DFT results

According to transition-state theory on rev-vdW-DF2//r²SCAN+rVV10 (no better than guessing on published processes), the initial uptake of tricarbonyl(trimethylenemethane)ruthenium after the inhibitor trimethoxy(propyl)silane (100 Pa; a layer with a one-molecule gap in each cell wherever it stays) on pristine Ru(0001) compared to a-TiO2 with a surface OH density of 4.1 per nm² (precursor gas at 10 Pa) (remark: this method missed its lab check on sticking probabilities; first steps on ideal surfaces, not a film's selectivity; one patch of a glass that a learned potential made; the limits are for a further step that takes 1 s or no time; this approach missed its lab check on selectivity; uptake on Ru(0001) may be too high) has a lower limit of log10 of the uptake rate on Ru(0001) over that on TiO2 (250 °C) of 11.0 and a upper limit of log10 of the uptake rate on Ru(0001) over that on TiO2 (250 °C) of 13.5.